First-principles data

r²SCAN+rVV10 predicts that the reaction NH2* + H* → NH3(g) (recombinative desorption) at two neighbouring top atoms (Al-NH2 and Al-H) on otherwise H-covered AlN(0001) (H on three top atoms in four, 1.00 nm² cell) (remark: the surface rearranged as it relaxed) has a change in the slab's outward dipole per supercell on going from the initial surface to the saddle point of 0.05 e Å and an outward dipole moment change Δμ per cell after the reaction step, relative to the surface before it, excluding any gas-phase product of -0.24 e Å.
r²SCAN+rVV10 predicts that the reaction SnCl2(g) → SnCl2* (addition to dangling bonds; the Sn atom bridges the two sites) at the two atoms of one dimer (bare Si and bare Si) on otherwise hydrogen-terminated Si(001)-2×1 surface (lateral cell size 2.36 nm²) has a change in the cell's outward dipole (with the products adsorbed, from the surface before the step) of -0.48 e Å.
r²SCAN+rVV10 predicts that the reaction SiH2CH3* + H* → SiH2* + CH4(g) (elimination from an adsorbed fragment; the group's CH3 leaves with the other site's H) at two bonded surface atoms (Ge-SiH2CH3 and Ge-H) on otherwise H-covered Si(110) (1.25 nm² cell) (remark: the path's product lies well above the lowest) has an outward dipole moment change Δμ per cell after the reaction step, relative to the surface before it, excluding any gas-phase product of -0.05 e Å.
r²SCAN+rVV10 predicts that the etch step CHF3(g) → CF2 (near the surface, with no covalent bond to it) + F (on 1 Ga) + H (on 1 N) (CHF3 breaking its C-F bond) on pristine GaN(10-10) (0.99 nm² slab model) has a change Δp in the outward component of the cell's electric dipole moment from the starting surface to the final state with products adsorbed of -0.12 e Å.
r²SCAN+rVV10 gives the etch step (*O)2SiF2 + H2O(g) → (*O)SiF2(OH) + *OH (H2O breaking the Si-O back bond) on α-quartz SiO2(0001) with 9.7 F per nm² (1.44 nm² cell) a μ⊥(TS) − μ⊥(initial surface) per cell, positive toward the vacuum of 0.15 e Å and a change Δp in the outward component of the cell's electric dipole moment from the starting surface to the final state with products adsorbed of 0.24 e Å.
r²SCAN+rVV10 predicts that the etch step *Ta + *OH + HF(g) → *Ta-F + H2O(g) (HF turning OH into H2O) on amorphous Ta2O5 with 4.7 OH per nm² (at a site with one Ta that starts bonded to O at 1.88, O at 1.93, O at 1.98, O at 2.01, O at 2.02 and O at 2.14 Å, 1.27 nm² cell) (remark: one patch of a glass that a learned potential made; the surface is metastable, as it has a lower form) has an outward surface dipole change per cell from before to after the step, with any gas-phase product removed of -0.22 e Å.
r²SCAN+rVV10 gives the reaction SiMe3(NMe2) → SiMe3* + NMe2* (dissociative adsorption) on unpassivated a-Al2O3 surface (lateral cell size 1.11 nm²) (remark: one patch of a glass that a learned potential made) a change in the cell's outward dipole (with the products adsorbed, from the surface before the step) of 0.59 e Å.
r²SCAN+rVV10 predicts that the etch step (*N)2SiF2 + HF(g) + HF(g) → (*N)SiF3 + *NH + HF(g) (HF breaking the Si-N back bond, with a second HF as the proton's relay; once the site has reacted with 1 HF) on non-crystalline Si3N4 with areal densities of 4.3 fluorine atoms/nm² and 4.3 NH groups/nm² (at the silicon atom that originally has 1.58 and 1.58 Å Si-F bonds and 1.72 and 1.74 Å Si-N bonds, losing the 1.72 Å bond, 1.16 nm² per cell) (remark: one patch of a glass that a learned potential made; one site of one small amorphous model; the saddle covers only part of the step; the surface is metastable, as it has a lower form) has a μ⊥(TS) − μ⊥(initial surface) per cell, positive toward the vacuum of -0.47 e Å, a Hirshfeld charge on the reacting N atom at the transition state of -0.26 e and a Hirshfeld charge on the reacting Si atom at the transition state of 0.57 e.
r²SCAN+rVV10 predicts that the etch step (*Ge)(*GeH)2GeH + HF(g) + NH3(g) → (*Ge)(*GeH)2GeF + H2(g) + NH3(g) (HF replacing H, with NH3 as the proton's relay) on Ge(110), with one H on each top Ge atom (1.36 nm² cell) has a μ⊥(TS) − μ⊥(initial surface) per cell, positive toward the vacuum of 0.49 e Å, a Hirshfeld charge on the reacting Ge atom at the transition state of 0.17 e, a Hirshfeld charge on the reacting F atom at the transition state of -0.26 e, a Hirshfeld charge on the reacting N atom at the transition state of -0.12 e and an outward surface dipole change per cell from before to after the step, with any gas-phase product removed of -0.16 e Å.
r²SCAN+rVV10 predicts that the etch step CH3F(g) → CH3 (on 1 O) + F (on 2 Zn) (CH3F breaking its C-F bond) on bare WZ ZnO (10-10) surface (1.34 nm² slab model) has a change Δp in the outward component of the cell's electric dipole moment from the starting surface to the final state with products adsorbed of 0.01 e Å.
r²SCAN+rVV10 gives the reaction HfCl4 → HfCl3* + Cl* (dissociative adsorption) on unpassivated a-HfO2 surface (lateral cell size 1.19 nm²) (remark: one patch of a glass that a learned potential made) a change in the cell's outward dipole (with the products adsorbed, from the surface before the step) of -0.49 e Å.
r²SCAN+rVV10 gives a neutral In atom on Al's site in H-covered AlN(0001) (H on three top atoms in four, 1.00 nm² cell) (remark: includes a rearrangement of the surface) a change in the cell's outward dipole (with In in the top atomic layer (a covered site), from the slab with In in the fifth atomic layer) of 0.16 e Å, a change in the cell's outward dipole (with In in the top atomic layer (a threefold site), from the slab with In in the fifth atomic layer) of 0.18 e Å and a change in the cell's outward dipole (with In in the third atomic layer, from the slab with In in the fifth atomic layer) of 0.13 e Å.
r²SCAN+rVV10 predicts that a neutral Pb atom on Si's site in H-terminated Si(001)-(2×1) under −3.0% biaxial strain (lateral cell size 2.22 nm²) has a change in the cell's outward dipole (with Pb in the sixth atomic layer, from the slab with Pb in the ninth atomic layer) of -0.01 e Å.
r²SCAN+rVV10 predicts that the etch step (*C)3Si(OH) + HF(g) + H2O(g) → (*C)3SiF + H2O(g) + H2O(g) (HF replacing OH, with H2O as the proton's relay) on 4H-SiC(0001), with one OH on each top Si atom (0.98 nm² cell) (remark: on the hexagonally stacked one of this polytype's two terraces) has an outward surface dipole change per cell from before to after the step, with any gas-phase product removed of -0.06 e Å.